Within vdW-DF3-opt2, tetragonal EuVO₄ (space group I4₁/amd) is found to have a ΔHf of -2.9 eV per atom.
Within optB86b-vdW, chalcopyrite CuInSe2 (space group I-42d) is found to have a ΔHf of -0.4 eV per atom. Experimentally, it has a formation enthalpy of -200 kJ/mol, or -0.52 eV/atom.
Within optB86b-vdW, iridarsenite (IrAs2) (space group P21/c) is found to have a ΔHf of -0.5 eV per atom.
Ba2TiO4 (space group P21/c) was studied in r²SCAN0, where its ΔHf equals -3.3 eV per atom. Experimentally, it has a formation enthalpy of -2243 kJ/mol, or -3.3211 eV/atom (298 K).